1. CsLi2CeCl6 [No. 148]: r²SCAN+U occupation n_5p per Cs atom 6.0, normalized first moment of the occupied Cs 5p projected density of states about the VBM -8.05 eV, occupation n_5d per Ce atom 1.6, occupation n_4f per Ce atom 1.2, normalized first moment of the occupied Ce 4f projected density of states about the VBM -0.24 eV, occupation n_3p per Cl atom 5.6
2. Bi2IrO6 [No. 136]: DFT-r2SCAN occupation n_2p per O atom 4.9, normalized first moment of the occupied O 2p projected density of states about E_F -3.85 eV
3. BaCe2Si2S8 [Cc]: r²SCAN+rVV10 occupation n_3p per S atom 4.7, normalized first moment of the occupied S 3p projected density of states about the VBM -3.16 eV
4. BaLaMgSbO6 [No. 216]: DFT-r2SCAN occupation n_5s per Sb atom 0.6, normalized first moment of the occupied Sb 5s projected density of states about the VBM -7.50 eV, occupation n_5p per Sb atom 1.0, normalized first moment of the occupied Sb 5p projected density of states about the VBM -4.32 eV, occupation n_2p per O atom 5.2, normalized first moment of the occupied O 2p projected density of states about the VBM -1.87 eV
5. BaCaLaBiO6 [P42/nnm]: DFT-r2SCAN occupation n_5p per Ba atom 5.9, normalized first moment of the occupied Ba 5p projected density of states about the VBM -10.53 eV, occupation n_5d per La atom 1.1, normalized first moment of the occupied La 5d projected density of states about the VBM -1.88 eV, occupation n_4f per La atom 0.2, normalized first moment of the occupied La 4f projected density of states about the VBM -0.85 eV
6. K2WBr2Cl4 [No. 87]: r²SCAN+U+rVV10 occupation n_3p per K atom 6.0, normalized first moment of the occupied K 3p projected density of states about the VBM -12.21 eV, occupation n_5d per W atom 4.2, occupation n_4p per Br atom 5.5, normalized first moment of the occupied Br 4p projected density of states about the VBM -1.69 eV, occupation n_3p per Cl atom 5.5
7. Ti6GeTe2 [No. 189]: DFT-r2SCAN occupation n_3d per Ti atom 3.1, normalized first moment of the occupied Ti 3d projected density of states about E_F -1.58 eV, occupation n_4s per Ge atom 1.3, normalized first moment of the occupied Ge 4s projected density of states about E_F -9.55 eV, occupation n_4p per Ge atom 3.3, normalized first moment of the occupied Ge 4p projected density of states about E_F -3.33 eV
8. Cd2Ge2As3P [No. 5]: r²SCAN+rVV10 occupation n_4d per Cd atom 10, normalized first moment of the occupied Cd 4d projected density of states about the VBM -8.63 eV, occupation n_4s per Ge atom 1.3, normalized first moment of the occupied Ge 4s projected density of states about the VBM -9.75 eV, occupation n_4p per Ge atom 2.4, occupation n_4s per As atom 1.7
9. Sc7GaS5 [No. 63]: DFT-r2SCAN occupation n_3d per Sc atom 1.9, normalized first moment of the occupied Sc 3d projected density of states about E_F -2.87 eV, occupation n_4s per Ga atom 1.3, normalized first moment of the occupied Ga 4s projected density of states about E_F -6.35 eV, occupation n_4p per Ga atom 2.8, normalized first moment of the occupied Ga 4p projected density of states about E_F -1.78 eV
10. C6H6BBrO2 (bromobenzeneboronic acid) [No. 2]: r²SCAN+rVV10 occupation n_2p per C atom 2.9, normalized first moment of the occupied C 2p projected density of states about the VBM -4.23 eV, occupation n_1s per H atom 0.6, normalized first moment of the occupied H 1s projected density of states about the VBM -5.95 eV, occupation n_2p per B atom 1.3, normalized first moment of the occupied B 2p projected density of states about the VBM -5.19 eV
11. SrCa2Cu [No. 63]: DFT-r2SCAN occupation n_3d per Cu atom 9.9, normalized first moment of the occupied Cu 3d projected density of states about E_F -2.90 eV
12. Ti2Mn2CoIrSi2 [No. 115]: DFT-r2SCAN occupation n_3d per Ti atom 3.0, normalized first moment of the occupied Ti 3d projected density of states about the VBM -2.86 eV, occupation n_3d per Mn atom 6.2, normalized first moment of the occupied Mn 3d projected density of states about the VBM -1.53 eV, occupation n_3d per Co atom 8.0, normalized first moment of the occupied Co 3d projected density of states about the VBM -2.57 eV
13. LaScMg2 [No. 123]: DFT-r2SCAN occupation n_5d per La atom 2.8, normalized first moment of the occupied La 5d projected density of states about E_F -1.07 eV, occupation n_4f per La atom 0.1, normalized first moment of the occupied La 4f projected density of states about E_F -0.60 eV, occupation n_3d per Sc atom 2.0, normalized first moment of the occupied Sc 3d projected density of states about E_F -0.88 eV
14. Sc3Co7Ni2 [No. 166]: DFT-r2SCAN occupation n_3d per Sc atom 1.9, normalized first moment of the occupied Sc 3d projected density of states about E_F -2.33 eV, occupation n_3d per Co atom 7.8, normalized first moment of the occupied Co 3d projected density of states about E_F -2.70 eV, occupation n_3d per Ni atom 8.8, normalized first moment of the occupied Ni 3d projected density of states about E_F -2.15 eV
15. TaAl28 [No. 217]: DFT-r2SCAN occupation n_5d per Ta atom 4.3, normalized first moment of the occupied Ta 5d projected density of states about E_F -2.30 eV, occupation n_3p per Al atom 2.1, normalized first moment of the occupied Al 3p projected density of states about E_F -4.43 eV
16. K3Nb2S11 [C2/c]: r²SCAN+rVV10 occupation n_3p per K atom 6.0, normalized first moment of the occupied K 3p projected density of states about the VBM -13.38 eV, occupation n_4d per Nb atom 3.9, occupation n_3p per S atom 4.4, normalized first moment of the occupied S 3p projected density of states about the VBM -2.98 eV
17. Ba2Zn2GeSi [No. 187]: DFT-r2SCAN occupation n_5p per Ba atom 6.0, normalized first moment of the occupied Ba 5p projected density of states about E_F -13.71 eV, occupation n_3d per Zn atom 10, normalized first moment of the occupied Zn 3d projected density of states about E_F -7.34 eV, occupation n_4s per Ge atom 1.7, normalized first moment of the occupied Ge 4s projected density of states about E_F -8.07 eV
18. IrPt2Zn3 [No. 65]: DFT-r2SCAN occupation n_5d per Ir atom 8.5, normalized first moment of the occupied Ir 5d projected density of states about E_F -2.50 eV, occupation n_5d per Pt atom 9.3, normalized first moment of the occupied Pt 5d projected density of states about E_F -3.49 eV, occupation n_3d per Zn atom 10, normalized first moment of the occupied Zn 3d projected density of states about E_F -7.29 eV
19. Tl3AsBr6 [No. 14]: r²SCAN+rVV10 occupation n_6s per Tl atom 1.9, normalized first moment of the occupied Tl 6s projected density of states about the VBM -4.02 eV, occupation n_6p per Tl atom 0.8, occupation n_4s per As atom 2.0, normalized first moment of the occupied As 4s projected density of states about the VBM -10.05 eV, occupation n_4p per As atom 2.4
20. CaPuBr6 [R-3]: r²SCAN+U occupation n_6d per Pu atom 2.2, occupation n_5f per Pu atom 4.9, normalized first moment of the occupied Pu 5f projected density of states about the VBM -1.86 eV, occupation n_4p per Br atom 5.4, normalized first moment of the occupied Br 4p projected density of states about the VBM -1.30 eV
21. C16H4F8S4 [No. 14]: r²SCAN+rVV10 occupation n_2p per C atom 2.3, normalized first moment of the occupied C 2p projected density of states about the VBM -6.98 eV, occupation n_1s per H atom 0.6, normalized first moment of the occupied H 1s projected density of states about the VBM -8.26 eV, occupation n_3p per S atom 3.8, normalized first moment of the occupied S 3p projected density of states about the VBM -5.00 eV
22. Ca2PtIn6 [P-3m1]: DFT-r2SCAN occupation n_5d per Pt atom 9.1, normalized first moment of the occupied Pt 5d projected density of states about E_F -3.28 eV, occupation n_5s per In atom 1.2, normalized first moment of the occupied In 5s projected density of states about E_F -5.53 eV, occupation n_5p per In atom 2.3, normalized first moment of the occupied In 5p projected density of states about E_F -2.99 eV
23. C12H12N4O2S [No. 2]: r²SCAN+rVV10 occupation n_2p per N atom 3.2, normalized first moment of the occupied N 2p projected density of states about the VBM -4.47 eV, occupation n_3p per S atom 3.8, normalized first moment of the occupied S 3p projected density of states about the VBM -2.43 eV
24. AgBiMo2O8 [No. 119]: DFT-r2SCAN occupation n_4d per Ag atom 9.9, normalized first moment of the occupied Ag 4d projected density of states about the VBM -1.02 eV, occupation n_6s per Bi atom 1.8, normalized first moment of the occupied Bi 6s projected density of states about the VBM -8.91 eV, occupation n_6p per Bi atom 1.1, normalized first moment of the occupied Bi 6p projected density of states about the VBM -5.34 eV